With PBEsol on HSE06 geometries, we obtain for a Zn–S defect pair (Zn_Ga–S_O) in β-Ga2O3 (defect charge 0, electron spin 1/2, Ga site with 4 bonds to O averaging 1.84 Å plus O site with 3 bonds to Ga averaging 1.91 Å, symmetry close to Cs) (remark: this charge is never the stable one) a net spin on all the Ga atoms of 0.01 electrons, a net spin on all the O atoms of 0.37 electrons, a net spin on all the S atoms of 0.59 electrons and a net spin on all the Zn atoms of 0.03 electrons.
With HSE06, we obtain for Pd replacing Ga in GaN (q = 0, S = 3/2, approximately C_3v symmetry) a net spin on all the Ga atoms of 0.06 electrons, a net spin on all the N atoms of 1.49 electrons and a net spin on all the Pd atoms of 1.45 electrons.
With HSE06, we obtain for a Sc–Ga defect pair (Sc_Zr–Ga_Zr) in monoclinic ZrO2 (P21/c) (spin-1/2 center with charge -1 and roughly C1 symmetry) (remark: this charge is never the stable one) a net spin on all the Ga atoms of -0.01 electrons, a net spin on all the O atoms of 1.03 electrons, a net spin on all the Sc atoms of -0.01 electrons and a net spin on all the Zr atoms of -0.02 electrons.
Calculations on a Li–Ga defect pair (Li_i–Ga_Si) in α-quartz SiO2 (P3221) (spin-1/2 center with charge -1 and roughly C1 symmetry) with DD-PBE0 on HSE06 geometries (remark: this charge is never the stable one) yield a net spin on all the Ga atoms of 0.50 electrons, a net spin on all the Li atoms of 0.00 electrons, a net spin on all the O atoms of 0.47 electrons and a net spin on all the Si atoms of 0.03 electrons.
Calculations on O on P's site next to Si on Ga's site in zinc-blende GaP (F-43m) (charge -1, spin 1/2, about C1 symmetry) with PBEsol on HSE06 geometries (remark: this charge is never the stable one) yield a net spin on all the Ga atoms of 0.57 electrons, a net spin on all the O atoms of 0.03 electrons, a net spin on all the P atoms of 0.40 electrons and a net spin on all the Si atoms of 0.01 electrons.
Calculations on a N–Ga defect pair (N_O–Ga_Hf) in ordered Hf0.5Zr0.5O2 (Pc) (ferroelectric orthorhombic phase with alternating (001) planes of Hf and Zr, q = +1, S = 1/2, at the O site neighboring 2 Hf and 1 Zr at 2.11 Å on average, near-C1 symmetry) with PBEsol on HSE06 geometries yield a net spin on all the Ga atoms of 0.00 electrons, a net spin on all the Hf atoms of 0.01 electrons, a net spin on all the N atoms of 0.73 electrons, a net spin on all the O atoms of 0.26 electrons and a net spin on all the Zr atoms of 0.01 electrons.
With PBEsol on HSE06 geometries, we obtain for Ga replacing P in InP (charge q = 0, electron spin 1, symmetry ≈ C_3v) (remark: the ground state is unsure) a net spin on all the Ga atoms of 0.52 electrons, a net spin on all the In atoms of 0.60 electrons and a net spin on all the P atoms of 0.87 electrons.
Calculations on a Pt–Ga defect pair (Pt_Si–Ga_Si) in Si (Q = 0, S = 1/2, point group ~Cs) with r²SCAN on HSE06 geometries yield a net spin on all the Ga atoms of 0.01 electrons, a net spin on all the Pt atoms of 0.20 electrons and a net spin on all the Si atoms of 0.78 electrons.
With DD-PBE0 on HSE06 geometries, we obtain for Ga on Mg's site next to Ti on Mg's site in MgO (Fm-3m) (charge 0, spin 1/2, about C2v symmetry) (remark: this charge is never the stable one) a net spin on all the Ga atoms of -0.06 electrons, a net spin on all the Mg atoms of 0.02 electrons, a net spin on all the O atoms of 0.03 electrons and a net spin on all the Ti atoms of 1.01 electrons.
Calculations on Ga on Zn's site next to Li on Zn's site in InGaZnO4 (P2/m) (Ga and Zn ordered in rows, charge +1, spin 1/2, about C1 symmetry) with HSE06 yield a net spin on all the Ga atoms of -0.02 electrons, a net spin on all the In atoms of 0.00 electrons, a net spin on all the Li atoms of 0.00 electrons, a net spin on all the O atoms of 1.02 electrons and a net spin on all the Zn atoms of 0.00 electrons.
With HSE06, we obtain for Ga replacing Ge in rutile GeO2 (P42/mnm) (Q = 0, S = 1/2, point group ~Cs) a net spin on all the Ga atoms of -0.01 electrons, a net spin on all the Ge atoms of -0.02 electrons and a net spin on all the O atoms of 1.03 electrons.